Computed values

Q: What does DFT-PBEsol give for anatase TiO₂:Al,Ta (4 Al and 4 Ta at Ti sites, 8-formula-unit cell) (lowest arrangement found, stress-free, space group P2/c, the ideal anatase cell's axes a ≤ b) (remark: the same calculation in PBEsol on the r2SCAN+rVV10 structure missed its lab check)?
A: The optical relative permittivity parallel to a is 4.04, the ε_∞ along b is 4.04 and the electronic (ion-clamped) permittivity along c is 4.17.

Q: What does DFT (LDA) give for perovskite-phase SrTiO₃ with 1 strontium substituted for titanium and 1 oxygen vacancy for every 8 formula units (lowest arrangement found, stress-free, space group P1, pseudocubic axes a ≤ b ≤ c) (remark: the same calculation in PBEsol on the r2SCAN+rVV10 structure missed its lab check)?
A: The optical relative permittivity parallel to a is 5.45, the ε_∞ along b is 5.47 and the electronic (ion-clamped) permittivity along c is 5.47.

Task: estimate the DFT (LDA) result for rutile TiO2 with 1 Mg for Ti and 1 O vacancy in 8 formula units (lowest arrangement found, (101) film clamped to the lattice of SnO2, space group P1, the ideal rutile cell's axes) (remark: the same calculation in PBEsol on the r2SCAN+rVV10 structure missed its lab check; for one orientation of the dopants).
Answer: optical relative permittivity parallel to a 5.76, ε_∞ along b 5.72 and electronic (ion-clamped) permittivity along c 6.74

Q: What does DFT (LDA) give for oxygen-deficient Y-doped rutile TiO₂ (2 Ti-site Y and 1 O vacancy in 8 f.u.) (lowest arrangement found, (110) film clamped to the lattice of SnO2, space group Imm2, the ideal rutile cell's axes a ≤ b) (remark: the same calculation in PBEsol on the r2SCAN+rVV10 structure missed its lab check; for one orientation of the dopants)?
A: The optical relative permittivity parallel to a is 5.52, the ε_∞ along b is 5.52 and the electronic (ion-clamped) permittivity along c is 6.07.